{"compound": "eta-W3Fe3N(111) slab", "system": "outermost layer 3 W, subsurface FeN3 and, on the other side, outermost layer 3 Fe, subsurface 3 W", "method": "r2SCAN meta-GGA", "surface energy γ̄ (mean of top and bottom surfaces) [J/m^2]": 2.54, "tensile surface stress averaged over both faces and all in-plane directions [N/m]": 2.7}
{"compound": "tetragonal Mn3Al5(001) slab", "space_group": "No. 139", "system": "outermost layer 2 Al, subsurface 2 Mn and, on the other side, outermost layer MnAl, subsurface 2 Al", "method": "r2SCAN meta-GGA", "surface energy γ̄ (mean of top and bottom surfaces) [J/m^2]": 1.58, "tensile surface stress averaged over both faces and all in-plane directions [N/m]": 1.4}
{"compound": "hexagonal LaPd2Ga3(10-11) slab", "space_group": "No. 191", "system": "outermost layer half a layer of Pd, subsurface Ga and, on the other side, outermost layer half a layer of Pd, subsurface LaGa2", "method": "r2SCAN meta-GGA", "surface energy γ̄ (mean of top and bottom surfaces) [J/m^2]": 1.32, "tensile surface stress averaged over both faces and all in-plane directions [N/m]": 1.1}
{"compound": "hexagonal SnNbS2(10-11) slab", "space_group": "No. 194", "system": "outermost layer half a layer of S, subsurface Sn and, on the other side, outermost layer half a layer of S, subsurface S and Nb", "method": "r2SCAN meta-GGA", "surface energy γ̄ (mean of top and bottom surfaces) [J/m^2]": 0.91, "tensile surface stress averaged over both faces and all in-plane directions [N/m]": 0.2}
{"compound": "monoclinic Pt4AlSi3(011) slab", "space_group": "No. 6", "system": "outermost layer 2 Si, subsurface 2 Pt and, on the other side, outermost layer AlSi, subsurface 2 Pt", "method": "r2SCAN meta-GGA", "surface energy γ̄ (mean of top and bottom surfaces) [J/m^2]": 1.43, "tensile surface stress averaged over both faces and all in-plane directions [N/m]": 0.2}
{"compound": "cubic Laves phase UAl2(100) slab", "system": "outermost layer 2 Al, subsurface U and, on the other side, outermost layer U, subsurface 2 Al", "method": "r2SCAN meta-GGA", "surface energy γ̄ (mean of top and bottom surfaces) [J/m^2]": 1.57, "tensile surface stress averaged over both faces and all in-plane directions [N/m]": 1.1}
{"compound": "orthorhombic Cd4TeSe3(100) slab", "space_group": "No. 25", "system": "outermost layer Cd2Se2, subsurface Cd2TeSe and, on the other side, outermost layer Cd2TeSe, subsurface Cd2Se2", "method": "r²SCAN+rVV10", "surface energy γ̄ (mean of top and bottom surfaces) [J/m^2]": 0.43, "tensile surface stress averaged over both faces and all in-plane directions [N/m]": 0.3}
{"compound": "ReB2-type WB2", "space_group": "P63/mmc", "system": "(0001) surface, ending in W over B and, on the other side, ending in B over B", "method": "r2SCAN meta-GGA", "surface energy γ̄ (mean of top and bottom surfaces) [J/m^2]": 4.26, "tensile surface stress averaged over both faces and all in-plane directions [N/m]": 3.4}
{"compound": "monoclinic Sb4Se3S3(001) slab", "space_group": "No. 11", "system": "outermost layer Se, subsurface Sb and S and, on the other side, outermost layer Se, subsurface Sb and Se", "method": "r²SCAN+rVV10", "surface energy γ̄ (mean of top and bottom surfaces) [J/m^2]": 0.21, "tensile surface stress averaged over both faces and all in-plane directions [N/m]": 0.2}
{"compound": "monoclinic Ba3LaIr2O9(021) slab", "space_group": "No. 15", "system": "outermost layer Ba, subsurface BaO6 and, on the other side, outermost layer BaO, subsurface La", "method": "r2SCAN meta-GGA", "surface energy γ̄ (mean of top and bottom surfaces) [J/m^2]": 1.01, "tensile surface stress averaged over both faces and all in-plane directions [N/m]": 0.8}
{"compound": "YV2Al20", "space_group": "Fd-3m", "system": "(110) surface, ending in 5 Al over 2 Al and, on the other side, ending in YVAl5 over 5 Al", "method": "r2SCAN meta-GGA", "surface energy γ̄ (mean of top and bottom surfaces) [J/m^2]": 1.29, "tensile surface stress averaged over both faces and all in-plane directions [N/m]": 1.5}
{"compound": "Sc3MgRu2", "space_group": "P4/mmm", "system": "(100) surface, ending in 3 Sc over MgRu2 and, on the other side, ending in MgRu2 over 3 Sc", "method": "r2SCAN meta-GGA", "surface energy γ̄ (mean of top and bottom surfaces) [J/m^2]": 1.92, "tensile surface stress averaged over both faces and all in-plane directions [N/m]": 1.1}